{"compound": "Pd2Si", "space_group": "P-62m", "system": "He trapped at a vacancy of Si, the lowest of the inequivalent Si sites", "method": "RPBE on rescaled r2SCAN geometries", "remark": "not checked against measurements", "log10 of the vacancy concentration per host atom required to trap 50% of the He at 100 °C": -13.5, "log10 of the vacancy concentration per host atom required to trap 50% of the He at 400 °C": -7.9, "log10 of the vacancy concentration per host atom required to trap 50% of the He at 800 °C": -5.3}
{"compound": "Sc-Al compound ScAl", "space_group": "Pm-3m, No. 221", "system": "one He atom captured by the Al monovacancy", "method": "PBEsol on rescaled r2SCAN geometries", "remark": "not checked against measurements", "log10 of the vacancy concentration per host atom required to trap 50% of the He at 100 °C": -18.3, "log10 of the vacancy concentration per host atom required to trap 50% of the He at 400 °C": -10.4, "log10 of the vacancy concentration per host atom required to trap 50% of the He at 800 °C": -6.8}
{"compound": "TiC", "space_group": "Fm-3m", "system": "He trapped at a vacancy of Ti", "method": "PBEsol on rescaled r2SCAN geometries", "remark": "not checked against measurements; the lone vacancy reconstructs, with host C displaced off the lattice sites", "log10 of the vacancy concentration per host atom required to trap 50% of the He at 100 °C": -39.2, "log10 of the vacancy concentration per host atom required to trap 50% of the He at 400 °C": -21.6, "log10 of the vacancy concentration per host atom required to trap 50% of the He at 800 °C": -13.4}
{"compound": "Ti5Si3", "space_group": "P63/mcm", "system": "He trapped at a vacancy of Ti, the lowest of the inequivalent Ti sites", "method": "r2SCAN", "remark": "not checked against measurements", "log10 of the vacancy concentration per host atom required to trap 50% of the He at 100 °C": -12.3, "log10 of the vacancy concentration per host atom required to trap 50% of the He at 400 °C": -7.2, "log10 of the vacancy concentration per host atom required to trap 50% of the He at 800 °C": -4.8}